Simulation summary

[HSE] hexagonal close-packed titanium, Pt_Ti defect, 1-in-36 replacement: energy of substitution = -1.58 eV
[HSE] Cu2HgSiS2Se2 [C2]: calculated largest eigenvalue gap in the neighborhood of the Fermi level = 1.221 eV, calculated ε(lowest unoccupied) − ε(highest occupied) = 1.221 eV
[B3PW91] GaAl2BAs4 [Pmm2], neutral As-on-Al antisite, 64-atom cell: total spin magnetic moment of the cell = 0.000 Bohr magnetons, largest atomic spin magnetic moment = 0.000 Bohr magnetons
[MVS] Au2SiTe4, (101)-oriented film, ~10 Å thick, indexed on the ordered crystal's axes, outermost Te replaced by S: work function = 5.62 eV
[rev-vdW-DF2] 1T-silicon ditelluride, I_Te defect, 1-in-36 replacement (remark: doubtful: it includes the strain energy of another functional's geometry): energy of substitution = -0.79 eV
[GGA-PBEsol] TaNb2W3 [P4/mmm], (110) surface, 4.5 Å film: work function = 4.60 eV
[PET-OMat-S (machine-learned potential)] SrRuO3 [I4/mcm], Hf substituting for Sr, 1 in 8: energy of substitution = -0.94 eV
[GGA-PBEsol] Ga4As3Sb [C2221], S_As defect (site 1 of 2), 1-in-12 replacement: calculated ε(lowest unoccupied) − ε(highest occupied) = 0.000 eV
[GGA-PBEsol] Sc4GeAsTe2 [P2/m], neutral Ge_Sc defect (next to 1 As, 2 Ge and 3 Te), 32 atoms/cell: density of states within about 0.4 eV of the Fermi energy = 0.303 states/eV per atom
[r²SCAN] iridium(0001) surface [P63/mmc], 15.5 Å thick film: surface energy σ = 2.60 J m-2
[r²SCAN] SrPdNiGa5(1 0 0) surface [Imm2], 10.0 Å thick film: surface energy σ = 1.05 J m-2
[HSE] Pt3Cu2Al3 [P4mm], neutral Vac_Al defect (next to 4 Al, 4 Cu and 4 Pt), 32-atom supercell, elemental reference states (remark: doubtful: it includes the strain energy of another functional's geometry): defect formation energy = 1.82 eV